Q: What does PBEsol give for Ir4GeSi3 [No. 146]?
A: The V/N is 13.5 Å³/atom.